Simulation summary

At the PBEsol level, neutral Hf on the Ti site in CHf₂N₃Ti₂ in P4/mmm, #123 (pure-element reservoirs, 32-atom supercell) shows a ΔEf of -0.18 eV.